NaLa2MnS5 [I4/mcm] by r²SCAN -> formation energy from the elements -1.8 eV/atom